Calculated properties

| Crystal | Case | Theory | Remark | Core-level In 3d binding-energy shift (relative to its element's mean in the defect-free film) [eV] |
|---|---|---|---|---|
| low-density amorphous InGaZnO4 (4.75 g/cm³) | In atom (with a share of the trapped electrons; neighbours O at 2.15, 2.22, 2.23 and 2.23 Å; nearest metal Ga at 2.71 Å; 5.23 Å from the defect) at an O vacancy holding one H (charge -1; as H on metal; the missing O was bonded to 2 Ga and 1 Zn; nearest metals Zn at 1.7 Å, Ga at 1.7 Å, Ga at 2.9 Å, Ga at 3.5 Å and In at 3.8 Å) | HSE06 ΔSCF on r2SCAN geometries | not checked against measurements; a learned potential made the glass; metals trap two of the electrons, and in HSE06 such forms are almost never as stable as charge +1; without the cell's charged background, about 0.2 eV higher per unit of positive charge | -0.67 |